First-principles data

## alpha-quartz GeO2 (space group P3121), Pt substituting for Ge, 1 in 9
WC results
remark: doubtful: it includes the strain energy of another functional's geometry
energy of substitution: 6.0 eV

## tolovkite (IrSbS) (space group P213)
DSH results
computed widest gap in the density of states around EF: 2.191 eV
computed electronic gap between occupied and empty levels: 2.191 eV

## Y2FeGa6, slab model of the (111) surface, thickness: approx. 15 Å, indexing: ordered cell, substitution: In for outermost Ga
SOGGA results
net magnetic moment μ: 0.2 μ_B/atom

## Pt3Ag (space group No. 166), (11-20) slab, 5.5-Å-thick slab
r2SCAN results
average DOS within approximately ±0.2 eV of the Fermi level: 1.321 states/eV per atom

## Ta3NbC2N2 (space group No. 156)
AM05 results
average DOS within approximately ±0.4 eV of the Fermi level: 0.582 states/eV per atom

## SrGe2P2 (space group R-3m), sheet, 2 layers
HSE06 results
computed E_gap: 0.3 eV

## MnRu4Ir (space group No. 6)
PBEsol results
average nearest-neighbor distance around Ir (CN = 12): 2.663 angstrom
average nearest-neighbor distance around Ru (CN = 12): 2.650 angstrom

## FeCoPd4Ni5 (space group No. 8)
optPBE-vdW results
average DOS within approximately ±0.4 eV of the Fermi level: 1.150 states/eV per atom
spin polarization near EF: -58.29 %
max. atomic spin moment ms: 2.895 μ_B